LAK on r²SCAN geometries gives an In atom (neighbours O at 2.08, 2.10, 2.13, 2.23 and 2.27 Å; nearest metal Ga at 3.04 Å; 2.17 Å from the defect) at an O vacancy (charge +1; the missing O was bonded to 3 In and 1 Zn; nearest metals Zn at 1.8 Å, In at 2.2 Å, In at 2.4 Å, In at 2.5 Å and Zn at 3.0 Å) in amorphous InGaZnO₄ (remark: a learned potential made the glass; this form is never the stable one in HSE06) a net s spin on the atom (in its PAW sphere) of 0.020 electrons, a net p spin on the atom (in its PAW sphere) of 0.031 electrons and a net d spin on the atom (in its PAW sphere) of 0.014 electrons.